Calculated properties

rev-vdW-DF2 run on MoO2Cl2 adsorbed on Si-terminated tetragonal MoSi2(112) precovered with 7.3 H per nm², 1.24 nm² cell (remark: the surface itself rearranges; the layer rearranges into a higher form than its reference, and a lower one may exist; an adsorbed state may be short-lived; it may split as it lands) finished: shortest molybdenum-molybdenum bond from adsorbate to surface = 2.46 angstrom, nearest surface Si distance from adsorbate Mo = 2.70 angstrom, nearest surface Si distance from adsorbate O = 1.66 angstrom, r_max(Mo–Cl), adsorbate-internal bonds = 2.38 angstrom, r_max(Mo–O), adsorbate-internal bonds = 1.97 angstrom
rev-vdW-DF2 run on Mo(CH2CHCH2)Cp(CO)2 adsorbed on Mo(110) precovered with 4.6 O per nm², 1.75 nm² cell finished: shortest molybdenum-molybdenum bond from adsorbate to surface = 2.65 angstrom, nearest surface Mo distance from adsorbate C = 2.10 angstrom, nearest surface Mo distance from adsorbate O = 2.14 angstrom, r_max(Mo–C), adsorbate-internal bonds = 2.47 angstrom, r_max(C–C), adsorbate-internal bonds = 1.52 angstrom, r_max(C–O), adsorbate-internal bonds = 1.37 angstrom